First-principles data

1. monoclinic Ba-Sr-Ca compound Ba2Sr3Ca4 in C2/m: HISS+SOC electronic DOS in a window of about ±0.2 eV centered on the Fermi energy 1.059 states/eV per atom